Computed values

According to LDA, O substituting for Br (O_Br) in Cd2Cl3Br (P3m1, No. 156) (1/4 substitution) has a total magnetization of the cell of 0.996 Bohr magnetons and a highest spin moment of any atom of 0.621 Bohr magnetons.